Calculated properties

Mg₄Co₃IrSn₄ in I4̄2m; GGA-PBEsol; bulk modulus: 81 GPa
CsK₂Cr₃Te₆ in C2/m; r²SCAN; bulk modulus: 35 GPa
RhPtCu2 in R3m; PET-OMAD-S (machine-learned potential); bulk modulus: 209 GPa
Zn4Se3Te in I-42m; SevenNet-l3i5 (machine-learned potential); bulk modulus: 53 GPa
Hf3TiIn2Al2 in I4mm; PET-OMAD-S (machine-learned potential); bulk modulus: 103 GPa
YScCu in P4/nmm; PET-OMAD-S (machine-learned potential); bulk modulus: 65 GPa
Ba₃Ti₂O₆ in I4/mmm; SevenNet-l3i5 (machine-learned potential); bulk modulus: 95 GPa
AuCoS₂ in P6₃/mmc; GGA-PBEsol; bulk modulus: 126 GPa